Calculated properties

CdCl6CsTl in No. 149, neutral missing Cl atom, 27-atom supercell, referenced to the pure elements by SevenNet-l3i5 (machine-learned potential) -> formation energy E_f 0.63 eV
InV2 in No. 139, (100)-oriented surface, film thickness 7.9 Å by HSE12s -> electron work function 3.38 eV
PtCu3 in Pm-3m, Fe substituting for Cu, 1 in 24 by SOGGA -> energy of substitution 0.19 eV
Cu15Ni in No. 187, neutral interstitial O atom, periodic cell with 48 atoms by DFT-r2SCAN -> average DOS within approximately ±0.4 eV of the Fermi level 0.340 states/eV per atom
Te2V3 in No. 139 by DFT (LDA) -> average DOS within approximately ±0.4 eV of the Fermi level 0.725 states/eV per atom
strontium nickelate in No. 186 by DFT-HSE06 -> calculated minimum vertical band gap 3.377 eV, directionally averaged hole effective mass (harmonic mean) 2.179 m_e
Ge2PtZr6 in No. 157, neutral missing Zr atom (11-fold site), 27-atom supercell, referenced to the pure elements by SevenNet-l3i5 (machine-learned potential) -> formation energy E_f 2.54 eV
CGe2Si2 in No. 8, (010)-oriented surface, film thickness 3.6 Å by DFT-r2SCAN -> average nearest-neighbor distance ⟨dNN⟩ 1.976 Å, z_max − z_min of the slab's atomic positions 3.210 Å, minimum atomic pair distance r_min 1.806 Å
Al8Mo2W in No. 12 by MACE-MPA-0 (machine-learned potential) -> volume per atom 14.7 Å^3/atom
Al3Cu8Ru in No. 156 by vdW-DF3-opt2 -> average DOS within approximately ±0.4 eV of the Fermi level 0.367 states/eV per atom
NaPb2O6I in P21/c, P substituting for O (site 1 of 3), 1 in 24 by DD-RSH-CAM (remark: doubtful) -> calculated largest gap near EF 2.101 eV
Sc2FeAl4Ge2 in I4/mmm, (100) surface, 4.0 Å film by PET-OMat-S (machine-learned potential) -> E_surf 1.40 J/m2
CHfNbSn in No. 164, (11-20)-oriented surface, film thickness 8.2 Å by DFT-HSE06 -> electron work function 3.78 eV
L21 AlCu2Ti, Nb replacing Ti, 1-in-8 replacement by N12 -> average DOS within approximately ±0.4 eV of the Fermi level 0.531 states/eV per atom
BrClCuO2Sr2 in No. 107, (100)-oriented surface, film thickness 3.9 Å by MACE-MPA-0 (machine-learned potential) -> E_surf 0.59 J/m2
Cu3PS2Se2 in No. 31, Br replacing Se (site 1 of 2), 1-in-8 replacement by DFT-r2SCAN -> energy of substitution 0.37 eV
Ca2MnO7V in No. 8, neutral missing O atom (site 3 of 5), 33-atom supercell, referenced to the pure elements by optB88-vdW (remark: doubtful: it includes the strain energy of another functional's geometry) -> formation energy E_f 2.87 eV
Rb2MnCl4 in I4/mmm, I substituting for Cl (next to 1 Mn), 1 in 16 by mTASK -> total spin magnetic moment of the cell 0.000 Bohr magnetons, maximum local spin moment 4.673 Bohr magnetons
As2La3S in No. 71 by PET-OMat-S (machine-learned potential) -> bulk modulus B 69 GPa
Au3Pt in No. 187, (11-20)-oriented surface, film thickness 5.6 Å by DFT-HSE06 -> calculated bandgap energy 0.00 eV
WNiAl in Cmmm by r2SCAN+rVV10 -> calculated bandgap energy 0.00 eV
N4Si2Sn in No. 6, Ga replacing Si (site 3 of 4), 1-in-8 replacement by DFT-PBEsol -> energy of substitution 3.73 eV
AgIr3Sc4 in No. 166 by DFT-HSE06 -> average DOS within approximately ±0.4 eV of the Fermi level 0.413 states/eV per atom
Al5AsP3Sb in No. 8 by DFT-r2SCAN -> bulk modulus B 79 GPa